Simulation summary

When a surface N atom (bonded to 3 Si; 2.8 Å below the surface's top heavy atom; one of 12 alike) of β-Si3N4(0001) with 6.0 OH and 6.0 NH per nm² is calculated with PBEsol ΔSCF on r²SCAN+rVV10 geometries (remark: its lab check passed, but had no case like this; the surface is metastable, as it has a lower form), the N 1s binding energy (referenced to the vacuum level, calibrated to one measured line) is 403.13 eV.
When a surface N atom (bonded to 3 Al, and to Si of the adsorbate; 0.2 Å above the adsorbate-free surface's top heavy atom) beside reacted SiMe3Cl (split into C3H9Si (on Al and N) and Cl (on Al)) on AlN(10-10) (clean surface) (adsorbed at a surface density of 1.08 × 10¹⁴ per cm²) is calculated with r²SCAN ΔSCF on r²SCAN+rVV10 geometries (remark: its lab check passed, but had no case like this; other products may be lower), the N 1s BE (vs. E_vac of the adsorbate-free surface, one-point calibration to experiment) is 402.05 eV, the binding energy offset of the nitrogen 1s photoemission peak from the substrate's own peak is 0.94 eV, the N 1s XPS shift due to initial-state effects, measured from the substrate's own peak is 0.77 eV and the relaxation contribution to the N 1s chemical shift with respect to the substrate peak is 0.17 eV.
When an N atom (bonded to 2 C and Si, and to Hf of the surface) of intact adsorbed SiH(NMe2)3 on hydroxylated monoclinic HfO2(-111), with 2.3 terminal OH and 2.3 bridging OH per nm² (coverage 0.76 per nm²) is calculated with PBEsol ΔSCF on r²SCAN+rVV10 geometries (remark: its lab check passed, but had no case like this), the N 1s BE (vs. E_vac of the adsorbate-free surface, one-point calibration to experiment) is 404.17 eV.
We ran HSE06 ΔSCF on r²SCAN+rVV10 geometries on an N atom (in C11H25HfN3; bonded to H, 2 C and Hf; donating an H bond to O; N-C 1.47 to 1.48 Å, N-Hf 2.39 Å) of reacted HfCp(NMe2)3 (turned into C11H25HfN3 (with H2 from the slab, on O)) on α-quartz SiO2(0001) with 9.7 geminal silanols per nm² (coverage 0.70 per nm²) (remark: its lab check passed, but had no case like this; other products may be lower) and found that its N 1s BE (vs. E_vac of the adsorbate-free surface, one-point calibration to experiment) is 406.22 eV.